We ran DD-PBE0 on HSE06 geometries on C on O's site in wurtzite ZnO in P63mc (charge +1, spin 3/2, about C3v symmetry, nucleus: Zn with 4 O at 1.96 to 1.99 Å, 3.81 Å from the atom with the most spin, mean of 6 alike) (remark: this charge is never the stable one; the sign means little, as η is near 1) and found that its zinc-67 nuclear quadrupole coupling constant (NQCC) is 3.99 MHz.